Simulation summary

Task: estimate the HSE06 result for Au₅LiNi₁₄ [#87] (remark: doubtful: the run may have ended in a false, metastable or unconverged electronic or spin state).
Answer: density of states within about 0.4 eV of the Fermi level 0.274 states/eV per atom, spin polarisation near the Fermi level -22.14 % and largest spin moment on one atom 0.940 μB

Task: estimate the r2SCAN result for Mn substituting for Ta in L12 TaRh3 [Pm-3m] (1 in 8).
Answer: density of states within about 0.4 eV of the Fermi level 0.654 states/eV per atom, spin polarisation near the Fermi level 7.35 %, net spin moment of the cell 4 μB and largest spin moment on one atom 4.090 μB

Task: estimate the HSE06 result for aluminum replacing titanium in BaN₂Ti [#129] (site fraction 1/8).
Answer: calculated widest gap near the Fermi level 1.816 eV and calculated gap between filled and empty levels 0.000 eV

Task: estimate the mTASK result for As₂CsO₈Ta [#12].
Answer: mean electron mass 1.00 m_e

Q: What does r2SCAN-L give for iron replacing molybdenum (site 3 of 4) in C₃Hf₂Mo₂Si [#156] (8.33% Fe-doped)?
A: The density of states within about 0.4 eV of the Fermi level is 0.416 states/eV per atom.

Task: estimate the N12 result for La₂O₆SnSr [#14].
Answer: mean electron mass 0.55 m_e

Task: estimate the r2SCAN result for Ba₂CaGa₄MgPt₄ [#12] (remark: doubtful: it includes the strain energy of another functional's geometry).
Answer: energy of mixing from BaCaPt2Ga2 and BaMgPt2Ga2 in the P-3m1 structure 16.22 meV/atom

Task: estimate the PBEsol result for Mn₃PtRh₂ [#164].
Answer: calculated band gap 0.0 eV